DFT results

Calculations on a W interstitial defect (W_i) in cubic Al4Sb3As (space group P-43m) (ordered alloy) with DD-RSH-CAM yield a r_min(W–Al), charge state q = +2 of 2.71 Å and a r_min(W–Al), charge state q = 0 of 2.67 Å.

With DD-RSH-CAM, we obtain for a W interstitial defect (W_i) in tetragonal Al2SbAs (space group P-4m2) (ordered alloy) a r_min(W–Al), charge state q = +2 of 2.71 Å, a r_min(W–Al), charge state q = +1 of 2.65 Å and a r_min(W–Al), charge state q = 0 of 2.64 Å.